Relaxed structures from a DFT study of these cases:
- the reaction Ga* + Cl* + HI(g) → GaI* + HCl(g) at a top Ga atom (originally bonded to 3 N and 2 Cl) on GaN(0001), with three Cl for every four top Ga atoms
- a top Ga atom (originally bonded to 3 N and 2 Cl) carrying 1 I (the surface has 1 Cl fewer) on GaN(0001), with three Cl for every four top Ga atoms

They can include metastable forms and reference structures, such as a clean host or a free molecule. Learned potentials proposed many of the starting structures, and made any amorphous part.

A slab (Cl8Ga48H9IN48), relaxed in r2SCAN+rVV10 with the first 57 atoms held:
114
Lattice="11.0056 0 0 -5.5028 9.5311 0 0 0 32.5" pbc="T T F"
H 1.829 0.009 6
H -0.906 1.589 6
H 1.829 3.167 6
H 7.332 3.187 6
H 4.597 4.766 6
H 7.332 6.345 6
H 1.829 6.364 6
H -0.906 7.943 6
H 1.829 9.522 6
N 7.339 0.003 7.02
N 4.586 1.589 6.954
N 10.085 1.589 7.02
N 1.836 3.18 7.02
N 7.339 3.174 7.02
N -0.917 4.766 6.954
N 4.582 4.766 7.02
N -3.667 6.357 7.02
N 1.836 6.351 7.02
N -0.921 7.943 7.02
N 4.586 7.943 6.954
N -3.667 9.528 7.02
Ga 3.708 0.068 7.603
Ga 0.917 1.589 7.639
Ga 6.341 1.589 7.603
Ga 3.708 3.109 7.603
Ga -1.795 3.245 7.603
Ga 0.838 4.766 7.603
Ga 6.42 4.766 7.639
Ga -1.795 6.286 7.603
Ga 3.708 6.422 7.603
Ga 0.917 7.943 7.639
Ga 6.341 7.943 7.603
Ga 3.708 9.463 7.603
N 3.668 0 9.56
N 9.171 0 9.56
N 0.917 1.589 9.56
N 6.42 1.589 9.56
N -1.834 3.177 9.56
N 3.668 3.177 9.56
N 0.917 4.766 9.56
N 6.42 4.766 9.56
N -1.834 6.354 9.56
N 3.668 6.354 9.56
N -4.586 7.943 9.56
N 0.917 7.943 9.56
Ga 1.834 0 10.198
Ga 7.337 0 10.198
Ga -0.917 1.589 10.198
Ga 4.586 1.589 10.198
Ga 1.834 3.177 10.198
Ga 7.337 3.177 10.198
Ga -0.917 4.766 10.198
Ga 4.586 4.766 10.198
Ga -3.669 6.354 10.198
Ga 1.834 6.354 10.198
Ga -0.917 7.943 10.198
Ga 4.586 7.943 10.198
N 1.851 0.03 12.134
N 7.328 0.003 12.144
N 4.593 1.585 12.145
N 10.075 1.559 12.143
N 1.823 3.18 12.14
N 7.35 3.208 12.136
N 4.569 4.739 12.145
N -0.91 4.758 12.14
N 1.848 6.387 12.134
N 7.328 6.354 12.139
N -0.93 7.917 12.147
N 4.598 7.936 12.146
Ga 0.898 1.597 12.792
Ga 6.437 1.619 12.765
Ga 3.648 3.148 12.81
Ga -1.816 3.163 12.785
Ga 0.932 4.797 12.757
Ga 6.397 4.777 12.794
Ga -1.852 6.321 12.805
Ga 3.684 6.344 12.789
Ga -4.561 7.971 12.763
Ga 0.899 7.954 12.799
Ga -1.816 9.523 12.793
Ga 3.653 9.498 12.809
N 0.867 1.608 14.732
N 6.467 1.669 14.692
N -1.791 3.135 14.729
N 0.957 4.849 14.677
N 6.359 4.789 14.736
N 3.707 6.326 14.734
N -4.52 8.016 14.687
N 0.869 7.968 14.746
N -1.79 9.506 14.739
N 3.609 3.099 14.781
N -1.879 6.263 14.769
N 3.629 9.438 14.781
Ga 7.281 0.023 15.409
Ga 1.876 0.072 15.371
Ga 10.056 1.521 15.425
Ga 4.632 1.552 15.41
Ga 1.748 3.204 15.391
Ga 7.38 3.257 15.355
Ga -0.865 4.704 15.397
Ga 4.539 4.709 15.428
Ga 1.87 6.42 15.372
Ga 7.272 6.364 15.421
Ga -0.959 7.877 15.411
Ga 4.659 7.883 15.384
Cl 0.41 3.848 17.265
Cl 7.895 4.179 17.333
Cl 5.834 7.07 17.275
Cl 2.225 0.782 17.423
Cl 2.229 7.029 17.447
Cl 9.757 0.997 17.526
Cl 4.228 4.187 17.528
Cl -1.366 7.347 17.502
I 5.974 0.82 17.649

A slab (Cl8Ga48H9IN48), relaxed in r2SCAN+rVV10 with the first 57 atoms held:
114
Lattice="11.0056 0 0 -5.5028 9.5311 0 0 0 32.5" pbc="T T F"
H 1.829 0.009 6
H -0.906 1.589 6
H 1.829 3.167 6
H 7.332 3.187 6
H 4.597 4.766 6
H 7.332 6.345 6
H 1.829 6.364 6
H -0.906 7.943 6
H 1.829 9.522 6
N 7.339 0.003 7.02
N 4.586 1.589 6.954
N 10.085 1.589 7.02
N 1.836 3.18 7.02
N 7.339 3.174 7.02
N -0.917 4.766 6.954
N 4.582 4.766 7.02
N -3.667 6.357 7.02
N 1.836 6.351 7.02
N -0.921 7.943 7.02
N 4.586 7.943 6.954
N -3.667 9.528 7.02
Ga 3.708 0.068 7.603
Ga 0.917 1.589 7.639
Ga 6.341 1.589 7.603
Ga 3.708 3.109 7.603
Ga -1.795 3.245 7.603
Ga 0.838 4.766 7.603
Ga 6.42 4.766 7.639
Ga -1.795 6.286 7.603
Ga 3.708 6.422 7.603
Ga 0.917 7.943 7.639
Ga 6.341 7.943 7.603
Ga 3.708 9.463 7.603
N 3.668 0 9.56
N 9.171 0 9.56
N 0.917 1.589 9.56
N 6.42 1.589 9.56
N -1.834 3.177 9.56
N 3.668 3.177 9.56
N 0.917 4.766 9.56
N 6.42 4.766 9.56
N -1.834 6.354 9.56
N 3.668 6.354 9.56
N -4.586 7.943 9.56
N 0.917 7.943 9.56
Ga 1.834 0 10.198
Ga 7.337 0 10.198
Ga -0.917 1.589 10.198
Ga 4.586 1.589 10.198
Ga 1.834 3.177 10.198
Ga 7.337 3.177 10.198
Ga -0.917 4.766 10.198
Ga 4.586 4.766 10.198
Ga -3.669 6.354 10.198
Ga 1.834 6.354 10.198
Ga -0.917 7.943 10.198
Ga 4.586 7.943 10.198
N 1.851 0.031 12.134
N 7.328 0.003 12.143
N 4.593 1.585 12.145
N 10.076 1.559 12.144
N 1.823 3.181 12.141
N 7.351 3.208 12.135
N 4.569 4.738 12.144
N -0.911 4.758 12.14
N 1.848 6.387 12.134
N 7.327 6.354 12.139
N -0.93 7.917 12.147
N 4.597 7.936 12.144
Ga 0.899 1.597 12.794
Ga 6.436 1.619 12.764
Ga 3.648 3.148 12.81
Ga -1.815 3.163 12.786
Ga 0.931 4.799 12.759
Ga 6.398 4.776 12.793
Ga -1.853 6.322 12.806
Ga 3.685 6.343 12.789
Ga -4.563 7.972 12.761
Ga 0.899 7.954 12.799
Ga -1.816 9.522 12.793
Ga 3.653 9.498 12.809
N 0.87 1.608 14.734
N 6.467 1.67 14.691
N -1.789 3.135 14.73
N 6.36 4.786 14.735
N 0.954 4.853 14.681
N 3.708 6.324 14.733
N -4.524 8.017 14.684
N 0.871 7.969 14.745
N -1.789 9.504 14.741
N 3.608 3.099 14.782
N -1.884 6.266 14.769
N 3.63 9.44 14.781
Ga 7.281 0.024 15.407
Ga 1.876 0.07 15.372
Ga 10.058 1.52 15.425
Ga 4.633 1.551 15.408
Ga 1.746 3.207 15.39
Ga 7.382 3.256 15.356
Ga -0.869 4.707 15.402
Ga 4.539 4.706 15.428
Ga 1.872 6.423 15.373
Ga 7.266 6.366 15.412
Ga -0.957 7.875 15.413
Ga 4.657 7.882 15.386
Cl 0.431 3.834 17.269
Cl 7.913 4.176 17.331
Cl 5.848 7.06 17.271
Cl 2.223 0.737 17.434
Cl 2.257 7.035 17.442
Cl 9.762 0.994 17.526
Cl 4.238 4.184 17.529
Cl -1.306 7.314 17.504
I 5.976 0.824 17.648

A slab (Cl8Ga48H9IN48), relaxed in r2SCAN+rVV10 with the first 57 atoms held:
114
Lattice="11.0056 0 0 -5.5028 9.5311 0 0 0 32.5" pbc="T T F"
H 1.829 0.009 6
H -0.906 1.589 6
H 1.829 3.167 6
H 7.332 3.187 6
H 4.597 4.766 6
H 7.332 6.345 6
H 1.829 6.364 6
H -0.906 7.943 6
H 1.829 9.522 6
N 7.339 0.003 7.02
N 4.586 1.589 6.954
N 10.085 1.589 7.02
N 1.836 3.18 7.02
N 7.339 3.174 7.02
N -0.917 4.766 6.954
N 4.582 4.766 7.02
N -3.667 6.357 7.02
N 1.836 6.351 7.02
N -0.921 7.943 7.02
N 4.586 7.943 6.954
N -3.667 9.528 7.02
Ga 3.708 0.068 7.603
Ga 0.917 1.589 7.639
Ga 6.341 1.589 7.603
Ga 3.708 3.109 7.603
Ga -1.795 3.245 7.603
Ga 0.838 4.766 7.603
Ga 6.42 4.766 7.639
Ga -1.795 6.286 7.603
Ga 3.708 6.422 7.603
Ga 0.917 7.943 7.639
Ga 6.341 7.943 7.603
Ga 3.708 9.463 7.603
N 3.668 0 9.56
N 9.171 0 9.56
N 0.917 1.589 9.56
N 6.42 1.589 9.56
N -1.834 3.177 9.56
N 3.668 3.177 9.56
N 0.917 4.766 9.56
N 6.42 4.766 9.56
N -1.834 6.354 9.56
N 3.668 6.354 9.56
N -4.586 7.943 9.56
N 0.917 7.943 9.56
Ga 1.834 0 10.198
Ga 7.337 0 10.198
Ga -0.917 1.589 10.198
Ga 4.586 1.589 10.198
Ga 1.834 3.177 10.198
Ga 7.337 3.177 10.198
Ga -0.917 4.766 10.198
Ga 4.586 4.766 10.198
Ga -3.669 6.354 10.198
Ga 1.834 6.354 10.198
Ga -0.917 7.943 10.198
Ga 4.586 7.943 10.198
N 1.866 -0.001 12.144
N 7.302 -0.001 12.134
N -0.912 1.58 12.139
N 4.585 1.597 12.145
N 1.801 3.174 12.135
N 7.366 3.179 12.147
N -0.914 4.775 12.141
N 4.587 4.757 12.143
N 7.302 6.35 12.134
N 1.866 6.358 12.144
N -0.915 7.93 12.142
N 4.586 7.955 12.144
Ga 9.135 0.005 12.76
Ga 0.92 1.564 12.792
Ga 6.418 1.609 12.793
Ga -1.797 3.178 12.806
Ga 3.634 3.177 12.764
Ga 6.419 4.744 12.799
Ga 0.92 4.789 12.787
Ga -1.871 6.35 12.76
Ga 3.705 6.357 12.81
Ga 0.919 7.922 12.794
Ga -4.585 7.962 12.789
Ga -1.798 9.528 12.809
N 9.076 0.015 14.683
N 0.929 1.526 14.734
N 6.421 1.641 14.74
N 3.576 3.177 14.691
N 6.421 4.712 14.745
N 0.931 4.826 14.731
N -1.929 6.343 14.682
N 0.923 7.892 14.734
N -4.58 7.992 14.732
N -1.733 3.178 14.769
N 3.767 6.366 14.782
N -1.736 9.519 14.781
Ga 7.257 0.001 15.371
Ga 10.114 1.521 15.41
Ga 4.595 1.648 15.407
Ga 1.744 3.176 15.356
Ga 7.415 3.175 15.412
Ga 4.595 4.706 15.41
Ga -0.891 4.836 15.404
Ga 1.909 6.362 15.427
Ga 7.257 6.353 15.372
Ga -0.9 7.852 15.391
Ga 4.603 8.034 15.387
Ga -3.594 9.521 15.426
Cl 0.687 3.172 17.333
Cl -0.785 6.389 17.269
Cl 4.718 9.477 17.271
Cl 6.517 6.374 17.437
Cl 0.996 9.498 17.432
Cl 8.074 3.156 17.503
Cl 2.509 6.369 17.528
Cl -2.991 9.504 17.526
I 4.549 3.178 17.649
